Computed values

Calculations on an O atom (in C6H17HfN2O; bonded to H and Hf, and to La of the surface; accepting an H bond from O) of the adsorbed product of the step O-Hf(NEtMe)3* + H2O → O-Hf(NEtMe)2(OH)* + HNEtMe (earlier: Hf(NEtMe)4 binds at O-H and loses NEtMe as HNEtMe) on hydroxylated hexagonal La2O3(0001), with 10.0 OH per nm² (coverage 0.83 per nm²) with r²SCAN ΔSCF on r²SCAN+rVV10 geometries (remark: its lab check passed, but had no case like this; one of several forms of this termination; the surface is metastable, as it has a lower form; the substrate's O line converged slowly; the product may have lower forms) yield an initial-state contribution to the substrate-referenced oxygen 1s binding-energy shift of 1.30 eV.
With r²SCAN ΔSCF on r²SCAN+rVV10 geometries, we obtain for an O atom (in C4H12NO3Si; bonded to O and Si; accepting an H bond from O) of the adsorbed product of the step O-SiH2(NEt2)* + O3 → O-SiH(NEt2)(OOOH)* (earlier: SiH2(NEt2)2 binds at O-H and loses NEt2 as HNEt2) on OH-terminated α-cristobalite SiO$_2$(101) bearing 4.9 single Si–OH groups per square nanometer (coverage 0.61 per nm²) (remark: its lab check passed, but had no case like this; the product may have lower forms) an initial-state contribution to the substrate-referenced oxygen 1s binding-energy shift of 1.57 eV.